At the MGGAC level, ordered InSe0.5S0.5 (P2/m, No. 10) shows a calculated E_gap of 2.23 eV.
According to DFT (PBEsol), CoNiGeSi (Pmn21) (on the lattice of IrNiGeSi) has an e-ph coupling constant of 0.281 and a mean free path of electrons at 300 K of 5.674 nm.
At the r2SCAN meta-GGA level, Cu4Ti3 (I4/mmm, No. 139) (-2% biaxial strain parallel to (001)) (remark: without LO-TO splitting) shows a highest phonon wavenumber at q = 0 (without LO–TO splitting) of 328 1/cm.
According to DFT (PBEsol), CsNO3 (Pmmn, No. 59) (-1% biaxial strain parallel to (100)) has a lowest Γ-point phonon frequency excluding acoustic modes (imaginary reported as negative) of 21.45 1/cm, an average ε∞ of 2.552 and a polarization-averaged long-wavelength refractive index of 1.597. As measured, unstrained CsNO3 (hexagonal, P31) has a refractive index of 1.55.
At the MACE-MPA-0 (machine-learned potential) level, ErKTe2 (R-3m, No. 166) shows an E_form of -1.41 eV per atom.
According to r2SCAN meta-GGA, Pt5Rh (Cmmm, No. 65) (-1.5% biaxial strain parallel to (010)) has a calculated E_gap of 0.00 eV.
At the DFT (PBEsol) level, Al2NP (Pmn21, No. 31) (-2% biaxial strain parallel to (001)) (remark: without LO-TO splitting) shows a highest phonon wavenumber at q = 0 (without LO–TO splitting) of 654 1/cm.
At the GW (G0W0@PBE) level, HfN2Sr (P4/nmm, No. 129) shows a calculated minimum direct energy gap of 2.468 eV.